lone tungsten atom on copper (100) carrying 25% of a monolayer of iodine / GGA-PBEsol (remark: the same calculation in r2SCAN+rVV10 missed its lab check on metal adatoms; the added element's arrangement is assumed) / energy change on adsorbing an isolated atom on the surface (negative if bound) -4.943 eV
lone S ad-atom on Mo(211) / GGA-PBEsol (remark: not checked against measurements) / energy change on adsorbing an isolated atom on the surface (negative if bound) -6.458 eV
lone Au ad-atom on W(100) / RPBE (remark: the same calculation in r2SCAN+rVV10 missed its lab check on metal adatoms) / energy change on adsorbing an isolated atom on the surface (negative if bound) -3.531 eV